Computed values

When L10 FePt [P4/mmm] is calculated with PBEsol with spin-orbit coupling, self-consistent, the self-consistent PBEsol magnetocrystalline anisotropy constant K is 14.4 MJ/m³ and the MCA energy per magnetic atom in PBEsol with self-consistent spin-orbit coupling is 2.501 meV.